Simulation summary

Crystal	System	Method	Remark	Result
clean (100)-oriented TiN surface	surface Ti atom (bonded to 5 N, and to F of the adsorbate; 0.1 Å above the adsorbate-free surface's top heavy atom; one of 2 alike) beside reacted XeF2 (split into Xe (on Ti) and 2 × F (on Ti)), at a coverage of 0.86/nm²	r2SCAN on r2SCAN+rVV10 geometries	other products may be lower	Bader charge of Ti (ground state) 2.04 e; Bader charge of Ti (with the core hole, counting its charge) 1.68 e
anatase TiO2	Sn replacing Ti, charge 0, atom: Ti with 6 O at 1.90 to 2.01 Å, 3.8 Å from the defect	r2SCAN	-	Bader charge of Ti (ground state) 2.33 e; change in the Bader charge of Ti (from the perfect crystal) 0.00 e
clean (001)-oriented C54 TiSi2 surface	surface Ti atom (bonded to 8 Si, and to F of the adsorbate; level with the adsorbate-free surface's top heavy atom) beside intact adsorbed CHF3, at a coverage of 0.64/nm²	r2SCAN on r2SCAN+rVV10 geometries	the thin slab distorts; the surface is metastable, as it has a lower form	Bader charge of Ti (ground state) 1.28 e; Bader charge of Ti (with the core hole, counting its charge) 0.88 e